Simulation summary

indium phosphide (F4̄3m), ordered N-for-P substitution (1 per 8 P sites), In₈P₇N (F4̄3m), uncharged cell, pure shear stress on (111) along [112̄], other stresses zero by RPBE -> true shear stress (at 21% shear strain) 3.41 GPa, true shear stress (at 24.5% shear strain) 3.68 GPa, true shear stress (at 28% shear strain) 3.89 GPa, true shear stress (at 31.5% shear strain) 4.03 GPa, true shear stress (at 35% shear strain) 3.91 GPa